We ran DFT-PBEsol on iron nickel germanide (FeNi$_{6}$Ge) (P4/mmm) (+1.6% [001] uniaxial strain, lateral dimensions fixed) and found that its nearest-neighbor distance averaged over all atoms is 2.479 Å, its minimum first-shell distance around Ge is 2.485 Å and its d$_{max}$ from Ge to its first coordination shell is 2.522 Å.
When zirconium vanadium telluride (ZrV$_{2}$Te$_{4}$) (C2/m) (constrained to the TiV$_{2}$Te$_{4}$ lattice) is calculated with DFT-PBEsol, the nearest-neighbor distance averaged over all atoms is 2.706 Å and the average of the 8 shortest interatomic distances from the Zr site is 2.865 Å.
When Al6Te2Se3S (P3m1) (+2% biaxial strain in the (0001) plane, other dimensions held) is calculated with HSE06+D3, the nearest-neighbor distance averaged over all atoms is 2.511 Å, the minimum first-shell distance around Te is 2.620 Å and the d$_{max}$ from Te to its first coordination shell is 2.620 Å.
When Bi1 Cd4 Na4 P2 Sb1 (Pm) (+1.12% shear, axes [100] and [010]) is calculated with DFT-PBEsol, the nearest-neighbor distance averaged over all atoms is 2.784 Å, the minimum first-shell distance around Bi is 2.948 Å and the d$_{max}$ from Bi to its first coordination shell is 3.037 Å.
When C2 Cr3 Hf1 N2 (R-3m) is calculated with DFT-PBEsol (remark: not the ground state), the nearest-neighbor distance averaged over all atoms is 2.060 Å and the lattice parameter a is 3.010 Å.
When LiVSe2 (R3m) (+1.5% biaxial strain in the (0001) plane, other dimensions held) is calculated with hybrid DFT (HSE06), the nearest-neighbor distance averaged over all atoms is 2.536 Å, the minimum first-shell distance around V is 2.500 Å and the d$_{max}$ from V to its first coordination shell is 2.506 Å.
We ran hybrid DFT (HSE06) on B2 Ga2 P3 Sb1 (R3m) (under biaxial strain of +4.5% in the (0001) plane, other dimensions fixed) and found that its nearest-neighbor distance averaged over all atoms is 2.159 Å, its minimum first-shell distance around Ga is 2.361 Å and its d$_{max}$ from Ga to its first coordination shell is 2.382 Å.
We ran r²SCAN+D3(BJ) on S7 Ta1 Te1 W3 (P3m1) (+3% [11-20] uniaxial strain, lateral dimensions fixed) and found that its nearest-neighbor distance averaged over all atoms is 2.447 Å, its minimum first-shell distance around S is 2.401 Å and its d$_{max}$ from S to its first coordination shell is 2.469 Å.
When the Fe-Co-Mn compound Fe$_{2}$CoMn$_{3}$ (P2/m) (under biaxial strain of -1.5% in the (010) plane, other dimensions fixed) is calculated with DFT-PBEsol, the nearest-neighbor distance averaged over all atoms is 2.384 Å, the minimum first-shell distance around Co is 2.395 Å and the d$_{max}$ from Co to its first coordination shell is 2.423 Å.
When C2 Hf1 N2 W3 (R-3m) (constrained to the HfTi$_{3}$C$_{2}$N$_{2}$ lattice) is calculated with DFT-PBEsol, the nearest-neighbor distance averaged over all atoms is 2.129 Å and the average of the 6 shortest interatomic distances from the W site is 2.144 Å.
We ran DFT-PBEsol on tin manganese sulfide (SnMnS$_{3}$) (P2$_{1}$/m) (constrained to the CoMnS$_{3}$ lattice) and found that its nearest-neighbor distance averaged over all atoms is 2.229 Å and its average of the 6 shortest interatomic distances from the Sn site is 2.547 Å.
When indium aluminum phosphide (InAlP$_{2}$) (P3m1) (constrained to the InAlAs$_{2}$ lattice) is calculated with hybrid DFT (HSE06), the nearest-neighbor distance averaged over all atoms is 2.498 Å and the average of the 4 shortest interatomic distances from the P site is 2.551 Å.